First-principles data

## CuRh₂ in P-3m1, neutral Rh vacancy, 27-atom supercell
r2SCAN+D3(BJ) results
density of states within about 0.4 eV of the Fermi level: 1.156 states/eV per atom